Computed values

We ran DFT-PBEsol on the Sb(Sn) defect in ordered Sn0.25Si0.75 (R3m) (1 of 7 replaced) and found that its computed gap between filled and empty levels is 0.000 eV.
When the P(O) defect (site 1 of 3) in Ta2O5 (C2/m) (20% P-doped) is calculated with revPBE, the computed gap between filled and empty levels is 0.000 eV.
We ran DFT-PBEsol on the Bi(Ta) defect in a sheet of TaS2 (biaxial ε_∥ = +4%, doping level 1 in 12) and found that its computed gap between filled and empty levels is 0.000 eV.
When a neutral Hf interstitial in Pb2HfTiO6 (P4mm) (30-atom cell) is calculated with DFT-PBEsol, the computed gap between filled and empty levels is 0.248 eV.
We ran DFT-PBEsol on the Sb(Te) defect in Cd3Se2Te (P3m1) (1 of 4 replaced) (remark: doubtful: the moment doesn't fit the electron count, so bands are partly filled on this k-mesh) and found that its computed gap between filled and empty levels is 0.000 eV.
We ran DFT (LDA) on the V(Sb)^× defect (next to 1 Al and 3 Ga) in Ga2Al3PSb4 (Cm) (30-atom supercell) and found that its computed gap between filled and empty levels is 0.000 eV.
We ran DFT-PBEsol on Ca3In2As4 (Pnnm) and found that its computed gap between filled and empty levels is 0.171 eV.
When Si substituting for As in InGa3As4 (P-43m) (25% Si) is calculated with DFT-PBE, the computed gap between filled and empty levels is 0.000 eV.
We ran DFT (LDA) on a neutral Se vacancy (next to 3 Mo) in WMoSe2Te2 (P3m1) (24-atom cell) and found that its computed gap between filled and empty levels is 0.048 eV.
When the V(Te)^× defect (site 2 of 4) in W3MoS4Te4 (P3m1) (36-atom supercell) is calculated with rev-vdW-DF2, the computed gap between filled and empty levels is 0.022 eV.
We ran r2SCANh on GaAlPSb (P3m1) and found that its computed gap between filled and empty levels is 0.130 eV.
When the Sb(Mo) defect in ordered Mo0.5W0.5Se2 (P-3m1) (25% Sb-doped) is calculated with DFT-HSE06, the computed gap between filled and empty levels is 0.000 eV.
When a neutral Se vacancy (site 3 of 3) in W2SSe3 (P-3m1) (36-atom cell) is calculated with PBE0@PBE, the computed gap between filled and empty levels is 1.326 eV.
When the V(Ge)^× defect (site 6 of 6) in ordered Si0.5Ge0.5 (P1) (36-atom supercell) is calculated with DFT-PBE, the computed gap between filled and empty levels is 0.000 eV.
We ran WC on a neutral As vacancy (site 1 of 2) in Ga5N2As3 (Cm) (30-atom cell) and found that its computed gap between filled and empty levels is 0.000 eV.
When the Sr(Ca)^× defect (site 2 of 3) in SrCa3Hg2Sn2 (P-4m2) (32-atom supercell) is calculated with DFT-PBE, the computed gap between filled and empty levels is 0.135 eV.
When the S(Te)^× defect in ReSTe (I-4m2) (24-atom supercell) is calculated with DFT-PBEsol, the computed gap between filled and empty levels is 0.000 eV.
When Ge2SbAlTe5 (P3m1) is calculated with DFT-PBEsol, the computed gap between filled and empty levels is 0.093 eV.
We ran DFT-PBE on a neutral Hf vacancy in HfSnPtSe6 (P3m1) (36-atom cell) and found that its computed gap between filled and empty levels is 0.000 eV.
We ran DFT-PBEsol on the Ge(P) defect (site 1 of 2) in ordered InP0.75As0.25 (I-42m) (1 of 12 replaced) and found that its computed gap between filled and empty levels is 0.000 eV.
We ran HSE03 on the Nb(Sn) defect (site 2 of 2) in HgZn2Sn3P6 (P-4m2) (1 of 6 replaced) (remark: doubtful: the step to a band edge, which was taken from another method's bands, may not hold here) and found that its computed gap between filled and empty levels is 0.000 eV.
When a neutral Si vacancy (site 4 of 7) in Ge5Si7 (P3m1) (48-atom cell) is calculated with PW91, the computed gap between filled and empty levels is 0.000 eV.
We ran DFT-PBEsol on a neutral Ta-on-Cu antisite (site 2 of 3) in Cu6TaNbTe8 (P-42m) (32-atom cell) (remark: doubtful: the moment doesn't fit the electron count, so bands are partly filled on this k-mesh) and found that its computed gap between filled and empty levels is 0.000 eV.
When the Mn(Al) defect in AlTlS2 (P6_3/mmc) (1 of 8 replaced) is calculated with optB88-vdW, the computed gap between filled and empty levels is 0.000 eV.